DFT results

r2SCAN+U gives CoCrO4 (space group Cmcm) a volume increase of the Li-filled structure relative to the unfilled host of 3.0 %, an average Li intercalation voltage of 2.99 V, an average Li binding energy at interstitial sites of 2.99 eV/atom, a lithium uptake in atoms per formula unit of 1 and a decomposition energy after filling with lithium (negative if stable) of 111 meV per atom.
r2SCAN+U predicts that HoCrO$_{4}$ (space group I4$_{1}$/amd) (remark: 4f levels left out) has a volume increase of the Li-filled structure relative to the unfilled host of 3.2 %, an average Li intercalation voltage of 2.48 V, an average Li binding energy at interstitial sites of 2.48 eV/atom, a lithium uptake in atoms per formula unit of 0.5 and a decomposition energy after filling with lithium (negative if stable) of 75 meV per atom.
r2SCAN+U predicts that murdochite-type Ni$_{6}$MnO$_{8}$ (space group Fm$\bar{3}$m) has a volume increase of the Li-filled structure relative to the unfilled host of 1.0 %, an average Li intercalation voltage of 2.67 V, an average Li binding energy at interstitial sites of 2.67 eV/atom, a decomposition energy after filling with lithium (negative if stable) of 11 meV per atom and an average Li insertion potential of 2.67 V.
r2SCAN+U predicts that SrNi4O8 (space group R-3m) has a volume increase of the Li-filled structure relative to the unfilled host of -6.1 %, an average Li intercalation voltage of 3.14 V, an average Li binding energy at interstitial sites of 3.14 eV/atom, a lithium uptake in atoms per formula unit of 2 and a decomposition energy after filling with lithium (negative if stable) of 84 meV per atom.